Calculated properties

Compound; System; Functional; Remark; Result
HfO₂/nitrided SiO₂ bilayer on a (001)-oriented silicon substrate; "O atom (bonded to 2 Si at 1.65 to 1.67 Å with an angle of 145°; 3.5 Å from the defect's centre; 1.2 Å into the amorphous SiO2 from the Si/SiO2 interface at the channel's lower face) at a Si dangling bond (backed by three Si) (charge +1; 0.8 Å into the Si from the Si/SiO2 interface at the channel's lower face) in a stack"; HSE06 ΔSCF; "atoms' shifts narrowly missed their lab check; one small model of the interface"; ΔBE of O 1s (reference: mean line inside the a-SiO₂ on top of the channel, defect absent) -0.04 eV
amorphous InGaZnO4; O atom (neighbours Zn at 1.95 Å (which has 4 O), Zn at 1.97 Å (4 O), In at 2.14 Å (6 O), In at 2.28 Å (6 O)), defect-free, quenched sample 2; LAK ΔSCF on r2SCAN geometries; "not checked against measurements; a learned potential made the glass"; O 1s XPS binding energy shift vs. the mean over O atoms in the defect-free film -0.44 eV
a-SiO₂ functionalized with OH at 4.1 groups/nm²; "O atom (in a molecule with no bond to the surface; bonded to C; accepting 2 H bonds from O) of intact adsorbed benzaldehyde, surface concentration Γ = 0.69 nm⁻²"; PBEsol ΔSCF on r2SCAN+rVV10 geometries; "not checked against measurements; one small patch, and a learned potential made the glass; the surface is metastable, as it has a lower form; at best metastable, as a reacted form is lower"; core-level O 1s binding-energy shift (relative to O bonded to C in gaseous benzaldehyde) 0.60 eV
Mo(110), with half a layer of O in threefold hollows (2×1); O atom (bonded to C, and to 2 Mo of the surface) of intact adsorbed acetic acid, coverage 0.89 per nm²; r2SCAN ΔSCF on r2SCAN+rVV10 geometries; not checked against measurements; "ΔE_B(O 1s) relative to C-bonded O in AcOH gas with the surface's pre-adsorption work function added -0.16 eV; initial-state O 1s chemical shift referenced to C-bonded O in the free AcOH molecule, after adding the surface's pre-adsorption work function 3.06 eV; final-state relaxation contribution to the O 1s chemical shift from oxygen bonded to carbon in the free AcOH molecule, vacuum-referenced by adding the adsorbate-free surface's work function -3.22 eV"
amorphous In-Ga oxide (In:Ga = 3:1); "O atom (neighbours In at 2.04 Å (which has 4 O), In at 2.06 Å (5 O), In at 2.09 Å (5 O); 2.54 Å from the defect) at an O vacancy (charge 0; the missing O was bonded to 2 In and 1 Ga; nearest metals Ga at 1.6 Å, In at 2.2 Å, In at 2.6 Å, Ga at 3.0 Å and In at 3.6 Å)"; HSE06 ΔSCF on r2SCAN geometries; "not checked against measurements; a learned potential made the glass"; O 1s XPS binding energy shift vs. the mean over O atoms in the defect-free film 0.10 eV
m-phase HfO₂(001) on an amorphous SiO₂ layer; "O atom (bonded to 1 Si at 1.63 Å and 1 Hf at 1.97 Å with an angle of 137°; bonded to the added Hf; 2.4 Å into the amorphous SiO2 from the interface) at interstitial Hf (charge +2; 1.0 Å into the amorphous SiO2 from the interface) in a stack"; r2SCAN ΔSCF on HSE06 geometries; "atoms' shifts narrowly missed their lab check; one small model of the interface; includes a wider rearrangement of the stack; atoms move off their sites; includes this model's interface dipole"; O 1s CLS vs. the average BE in the defect-free m-HfO₂ interior 1.10 eV
NH₂/H-terminated Si(100)-(2×1) (one of each per dimer, all NH₂ on the same side of the dimer row); "O atom (in CO; bonded to C; accepting an H bond from N) of reacted CO (turned into CH2NO (with NH2 from the slab, on Si)), surface concentration Γ = 0.85 nm⁻²"; HSE06 ΔSCF on r2SCAN+rVV10 geometries; "not checked against measurements; other products may be lower; less sure, as electrons probably drifted into a level that the hole pulls down"; O 1s binding energy shift relative to O bonded to C in gas-phase CO -7.68 eV
SiO2 on Si(001) under 1.5% biaxial compression; "O atom (bonded to 2 Si at 1.61 Å with an angle of 142°; 5.8 Å into the amorphous SiO2 from the interface) in a stack"; HSE06 ΔSCF; "atoms' shifts narrowly missed their lab check; one small model of the interface"; O 1s core-level shift with respect to the mean binding energy in the a-SiO₂ interior -0.05 eV